Simulation summary

r2SCAN meta-GGA predicts that Sb substituting for Se (site 3 of 3) in Pb8S5Se3 [Cm] (11.1% Sb) has a lattice constant a of 18.67 Å, a lattice constant b of 4.286 Å, a lattice constant c of 14.19 Å, a mean distance from the doped site to its 6 nearest neighbours of 3.078 Å and a change in volume per atom of 0.175 %.
r2SCAN meta-GGA predicts that Mg2La3Ag [P4/mmm] has a lattice constant a of 3.940 Å and a lattice constant c of 11.65 Å.
r2SCAN meta-GGA predicts that HfZr5P6 [C2/m, No. 12] has a lattice constant a of 6.461 Å, a lattice constant b of 11.20 Å and a lattice constant c of 6.484 Å.
r2SCAN meta-GGA predicts that Sc substituting for Ba in Ba2Nb5O9 [P4/mmm] (1 in 4) has a lattice constant a of 4.183 Å, a lattice constant c of 12.19 Å, a mean distance from the doped site to its 12 nearest neighbours of 2.765 Å and a change in volume per atom of -0.311 %.
r2SCAN meta-GGA gives a Zr_Ca center in CaAu2Al [R-3m, No. 166] (substituted fraction x = 1/8) a lattice constant a of 4.459 Å, a lattice constant c of 14.55 Å, a mean distance from the doped site to its 14 nearest neighbours of 3.214 Å and a change in volume per atom of -3.644 %.
DFT (PBEsol) predicts that a film with its surfaces parallel to the (010) planes of Y2NiGe (with a thickness of about 8 Å, orientation given in the ordered crystal's own axes) has a lattice constant a of 5.734 Å, a lattice constant b of 7.656 Å, a mean distance to the nearest neighbour of 2.600 Å and a height between the outermost atoms of 6.184 Å.
r2SCAN meta-GGA predicts that P substituting for Te (site 5 of 6) in MgCd2Te3 [P3m1] (1 in 18) has a lattice constant a of 4.591 Å, a lattice constant c of 22.43 Å, a mean distance from the doped site to its 4 nearest neighbours of 2.499 Å and a change in volume per atom of -1.837 %.
r2SCAN meta-GGA predicts that TiTaPtAl3 [Amm2, No. 38] has a lattice constant a of 3.888 Å, a lattice constant b of 3.876 Å, a lattice constant c of 12.41 Å, a density of 8.964 g/cm³, a mean distance to the nearest neighbour of 2.745 Å and a shortest distance between two atoms of 2.745 Å.
HSE06 hybrid DFT predicts that a S_Se center in Cs2Li2ZrSe4 [C222, No. 21] (substituted fraction x = 1/16) has a lattice constant a of 6.387 Å, a lattice constant b of 14.38 Å, a lattice constant c of 6.367 Å, a mean distance from the doped site to its 3 nearest neighbours of 2.481 Å and a change in volume per atom of -0.555 %.
DFT (PBEsol) predicts that MnNi3 [R-3m] has a lattice constant a of 4.953 Å, a lattice constant c of 18.21 Å, a density of 8.924 g/cm³, a mean distance to the nearest neighbour of 2.452 Å and a shortest distance between two atoms of 2.435 Å.
r2SCAN meta-GGA gives BaLaAl2Ge2 [P-3m1, No. 164] a lattice constant a of 4.292 Å, a lattice constant c of 9.757 Å, a density of 5.073 g/cm³, a mean distance to the nearest neighbour of 2.802 Å and a shortest distance between two atoms of 2.479 Å.
r²SCAN+D3(BJ) predicts that P substituting for Te (site 5 of 5) in La2Te5 [P21/m] (1 in 20) has a lattice constant a of 4.457 Å, a lattice constant b of 4.447 Å, a lattice constant c of 22.66 Å, a mean distance from the doped site to its 6 nearest neighbours of 3.159 Å and a change in volume per atom of -0.360 %.
r2SCAN meta-GGA predicts that Rb2VCl4Br2 [I4/mmm, No. 139] has a lattice constant a of 7.156 Å, a lattice constant c of 10.17 Å, a density of 3.338 g/cm³, a mean distance to the nearest neighbour of 2.635 Å and a shortest distance between two atoms of 2.309 Å.
HSE06 hybrid DFT predicts that Zr2N2O [C2/m, No. 12] has a lattice constant a of 10.68 Å, a lattice constant b of 4.212 Å, a lattice constant c of 6.957 Å, a density of 5.381 g/cm³, a mean distance to the nearest neighbour of 2.087 Å and a β of the conventional cell of 116.8 °.
r2SCAN meta-GGA predicts that Pb4SeTe3 [P-1, No. 2] has a lattice constant a of 4.559 Å, a lattice constant b of 7.886 Å and a lattice constant c of 7.892 Å.
HSE06 hybrid DFT gives an Al_V center in TiVO4 [Pca21, No. 29] (substituted fraction x = 1/8) (remark: doubtful: the cells may differ in a second way, such as a distortion that only some of them made, so their differences needn't come from the stated change) a lattice constant a of 5.087 Å, a lattice constant b of 5.382 Å, a lattice constant c of 9.083 Å and a change in volume per atom of -0.340 %.
r2SCAN meta-GGA predicts that MgAg3 [P63/mmc, No. 194] has a lattice constant a of 5.821 Å, a lattice constant c of 4.763 Å, a density of 8.267 g/cm³, a mean distance to the nearest neighbour of 2.909 Å and a shortest distance between two atoms of 2.908 Å.
r2SCAN meta-GGA gives Fr3TeSe [P3, No. 143] a lattice constant a of 9.884 Å and a lattice constant c of 6.073 Å.
DFT (PBEsol) gives a Sr_La center in La2YLuO6 [P21/c, No. 14] (substituted fraction x = 1/8) a lattice constant a of 5.817 Å, a lattice constant b of 6.008 Å, a lattice constant c of 10.20 Å, a mean distance from the doped site to its 6 nearest neighbours of 2.642 Å and a change in volume per atom of 0.027 %.
r2SCAN meta-GGA gives MoPt2Si2Ge [Pmc21, No. 26] a lattice constant a of 3.514 Å, a lattice constant b of 9.313 Å, a lattice constant c of 5.554 Å, a density of 11.24 g/cm³, a mean distance to the nearest neighbour of 2.441 Å and a shortest distance between two atoms of 2.373 Å.
r2SCAN meta-GGA gives a Si_P center (site 2 of 3) in Al5P3As2 [Cm, No. 8] (substituted fraction x = 1/15) a lattice constant a of 13.07 Å, a lattice constant b of 3.938 Å, a lattice constant c of 9.629 Å, a mean distance from the doped site to its 4 nearest neighbours of 2.426 Å and a change in volume per atom of 0.590 %.
r2SCAN meta-GGA predicts that Au substituting for Ti in Ti2Rh [I4/mmm] (1 in 18) has a lattice constant a of 3.048 Å, a lattice constant c of 9.890 Å, a mean distance from the doped site to its 14 nearest neighbours of 2.947 Å and a change in volume per atom of 0.728 %.
r2SCAN meta-GGA gives a Re_Pd center in Pd [Fm-3m, No. 225] (x_Re = 3.7%) a lattice constant a of 3.903 Å, a mean distance from the doped site to its 12 nearest neighbours of 2.711 Å and a change in volume per atom of -0.441 %.
HSE06+D3 gives Sn2ZnO3 [Pmmn, No. 59] a lattice constant a of 3.793 Å, a lattice constant b of 11.46 Å, a lattice constant c of 4.834 Å, a density of 5.545 g/cm³, a mean distance to the nearest neighbour of 2.058 Å and a mean spacing of the layers of 4.834 Å.
DFT (PBEsol) gives Ru substituting for Ti in BaTiO3 [Amm2] (1 in 6) a lattice constant a of 3.965 Å, a lattice constant b of 5.616 Å, a lattice constant c of 5.618 Å, a mean distance from the doped site to its 6 nearest neighbours of 1.992 Å and a change in volume per atom of -1.409 %.
r2SCAN meta-GGA gives HfRh4NiZn2 [P4/mmm, No. 123] a lattice constant a of 4.289 Å and a lattice constant c of 6.079 Å.
r²SCAN+D3(BJ) predicts that a Cl_S center in LaSAt [R-3m, No. 166] (substituted fraction x = 1/8) has a lattice constant a of 4.749 Å, a lattice constant c of 33.81 Å, a mean distance from the doped site to its 4 nearest neighbours of 3.009 Å and a change in volume per atom of 0.494 %.
r2SCAN meta-GGA predicts that L12 Ni3Ge [Pm-3m, No. 221] has a lattice constant a of 3.534 Å, a density of 9.356 g/cm³, a mean distance to the nearest neighbour of 2.499 Å and a shortest distance between two atoms of 2.499 Å. Measurements on it find a = 3.56 Å (L1_2).
DFT (PBEsol) predicts that a film with its surfaces parallel to the (100) planes of BaZrN2 (approximately 10 Å thick) has a lattice constant a of 4.138 Å, a lattice constant b of 8.320 Å, a mean distance to the nearest neighbour of 2.188 Å and a height between the outermost atoms of 8.255 Å.
r2SCAN meta-GGA gives a Re_W center in WAl5 [P6322, No. 182] (substituted fraction x = 1/6) a lattice constant a of 4.864 Å, a lattice constant c of 8.805 Å, a mean distance from the doped site to its 12 nearest neighbours of 2.762 Å and a change in volume per atom of -0.501 %.
r2SCAN meta-GGA gives Sn substituting for P in Al4PAs3 [P-4m2] (1 in 4) a lattice constant a of 3.995 Å, a lattice constant c of 11.44 Å, a mean distance from the doped site to its 4 nearest neighbours of 2.622 Å and a change in volume per atom of 2.439 %.
r2SCAN meta-GGA predicts that a Re_Mn center in MnFeSi2 [Fm-3m, No. 225] (substituted fraction x = 1/8) has a lattice constant a of 5.524 Å, a mean distance from the doped site to its 8 nearest neighbours of 2.463 Å and a change in volume per atom of 2.007 %.